First-principles data

When tetragonal bismuth oxyfluoride (001) on monoclinic tantalum oxynitride (100) is calculated with r2SCAN+rVV10 with HSE06 band edges, the valence offset (film less substrate) is -1.17 eV and the conduction offset (film less substrate) is -0.0437 eV.